DFT results

| crystal | system | theory | result |
|---|---|---|---|
| transition state for gas-phase ligand exchange between SnCl2 and BBr3 to give SnBrCl and BBr2Cl | step 2 of 2 on the singlet surface | ωB97X-D3(BJ) | B-Cl bond distance (bond that forms during the reaction) 1.80 Å; bond order (Mayer) of the B–Cl bond formed on going from reactants to products 1.13 |
| the transition state of the gas-phase protolysis BCl3 + HBr → BBrCl2 + HCl | singlet path | ωB97X-D3(BJ) | bond-breaking B···Cl distance 1.98 Å; order of the breaking boron-chlorine bond from Mayer analysis 0.83; bond-breaking H···Br distance 1.69 Å; order of the breaking hydrogen-bromine bond from Mayer analysis 0.48; length of the forming B–Br bond 2.17 Å; Mayer bond index for the forming B-Br bond 0.80 |